Simulation summary

Q: What does hybrid DFT (HSE06) give for the (1 0 0) surface plane of tetragonal tungsten trioxide (P4/ncc, tetragonal) (10.5 Å slab)?
A: The electron affinity is 7.0 eV.
In the lab, WO3 (P21/c) shows an electron affinity of 6.4 eV.

Q: What does r²SCAN+D3(BJ) give for a sheet of CdGeBr6 (R3, rhombohedral) (3L) (remark: doubtful)?
A: The electron affinity is 5.4 eV.

Q: What does DFT (r2SCAN) give for the (0 1 0) surface plane of In3Ga2P3As2 (Imm2, orthorhombic) (6.1 Å slab)?
A: The electron affinity is 4.8 eV.

Q: What does DFT (PBE) give for the (0 1 0) surface plane of Cd3HgS2Se2 (Cm, monoclinic) (4.3 Å slab)?
A: The electron affinity is 3.9 eV.

Task: estimate the DFT (PBE) result for the (010) surface of SiGeO4 (Cmmm) (6.2 Å film).
Answer: electron affinity 5.7 eV

Q: What does r²SCAN+D3(BJ) give for the (11-20) surface plane of MgCdAsCl (P3m1, trigonal) (8.8 Å slab) (remark: doubtful: the cells may differ in a second way, such as a distortion that only some of them made, so their differences needn't come from the stated change)?
A: The electron affinity is 4.8 eV.

Task: estimate the DFT (PBEsol) result for the (11-20) surface plane of InAl2N2P (P3m1, trigonal) (5.2 Å slab).
Answer: electron affinity 4.6 eV

Task: estimate the DFT (PBE) result for the (11-20) surface plane of In4AlP3As2 (R3m, rhombohedral) (4.1 Å slab).
Answer: electron affinity 3.4 eV

Task: estimate the DFT (PBEsol) result for the (0 1 0) surface plane of InGaAl2Sb4 (Cm, monoclinic) (4.4 Å slab).
Answer: electron affinity 3.8 eV

Q: What does DFT (PBE) give for the (11-20) surface plane of Sn2SiC (R3m, rhombohedral) (3.8 Å slab)?
A: The electron affinity is 4.0 eV.

Task: estimate the PBEsol+D3(BJ) result for the (0 1 0) surface plane of ordered Ga0.75Al0.25As (Cm, monoclinic) (9.9 Å slab).
Answer: electron affinity 3.9 eV

Q: What does DFT (PBEsol) give for the (11-20) surface plane of sodium bismuth fluoride (R-3m, rhombohedral) (8.2 Å slab)?
A: The electron affinity is 2.4 eV.

Q: What does DFT (r2SCAN) give for a Te-for-S substitution (Te_S) in a sheet of tungsten disulfide (1 out of 24) (remark: doubtful)?
A: The electron affinity is 3.9 eV.

Q: What does DFT-LDA give for a sheet of 1T-hafnium diselenide (P-3m1, trigonal) (4L)?
A: The electron affinity is 5.4 eV.

Task: estimate the DFT (PBE) result for the (0 1 0) surface plane of SnGe2 (Imm2, orthorhombic) (12.8 Å thick hydrogen-passivated film).
Answer: electron affinity 4.3 eV

Q: What does hybrid DFT (HSE06) give for a sheet of molybdenum ditelluride?
A: The electron affinity is 3.7 eV.